Simulation summary

Compound, Space group, System, Method, Result
cubic HgTe, F-43m, "(100) slab, alternative termination", r2SCAN+rVV10, surface energy per unit area 1.00 J/m^2
Zn2Al4Cr6Te15, P31m, -, r2SCAN+rVV10, mass density 5.42 g/cc; energy relative to competing phases 21 meV per atom; cohesive energy of the solid 3.38 eV atom⁻¹; electronic density of states at the Fermi level N(E_F) 0.26 per eV per atom
Mg3ZnTe4, I-42m, -, DFT (r2SCAN), theoretical band gap 2.67 eV
Cu₆YO₈Cl, Fm-3m, -, DFT (r2SCAN), net spin moment 0.12 μ_B/atom